First-principles data

BaAg2Se2 (I4/mmm) by DFT (PBE) -> formation energy -0.9 eV atom⁻¹
In$_{2}$AsSb (R-3m) by PET-OMat-S (machine-learned potential) -> formation energy 0.0 eV atom⁻¹
TiGaInAs$_{3}$ (P3m1) by WC (remark: doubtful: it includes the strain energy of another functional's geometry) -> formation energy -0.2 eV atom⁻¹
AlPbZn (P4mm) by SevenNet-0 (machine-learned potential) -> formation energy 0.2 eV atom⁻¹